- S at the Σ5 (210)[001] symmetric tilt grain boundary in fcc Rh, one solute atom per 0.81 nm²: r²SCAN (remark: this method missed its lab check) impurity segregation energy from substitutional solution in bulk rhodium, energetically most favourable site (negative if bound) -1.81 eV
- copper at the coincidence-lattice interface of rhodium (111) with the nitrogen-terminated (111) face of TiN, area per solute 1.00 nm², supercell with 16:13 surface cells, rotation angle 13.9°, in-plane strains in TiN of -0.4% and -0.4%: RPBE (remark: not checked against measurements; an idealized interface, with no sites tried inside the TiN) impurity segregation energy from substitutional solution in bulk rhodium, energetically most favourable site (negative if bound) -0.46 eV
- Mn at the coincidence interface of Rh(111) with β-Si3N4(0001), substituting on the most open Rh site, one solute atom per 1.56 nm², matched at 25:3 surface cells, rotated by 30°, Si3N4 strained by 2% and 2%: r²SCAN (remark: not checked against measurements; an idealized interface, with no sites tried inside the Si3N4) segregation energy ΔE_seg from a bulk Rh substitutional site (negative if bound) -0.41 eV
- copper at the coincidence-lattice interface of rhodium (111) with the oxygen-terminated (0001) face of α-quartz SiO₂, solute at the most stable interstitial site, one per 0.81 nm², 13:4 coincidence cell, 13.9° rotation, SiO₂ strained by -1.5% and -1.5%: r²SCAN (remark: not checked against measurements; an idealized interface, with no sites tried inside the SiO2) segregation energy ΔE_seg from a bulk Rh substitutional site (negative if bound) -0.38 eV